First-principles data

crystal  symmetry  case  theory  heat of solution of niobium on the zinc sublattice [eV]  E_sol(Nb_Zn) at the solubility limit [eV]  Nb_Zn defect relaxation volume ΔV_rel [Å3]
ZnZr₈N₄  I4/m, no. 87  dilute Nb impurity  r2SCAN meta-GGA  0.26  0.26  2.7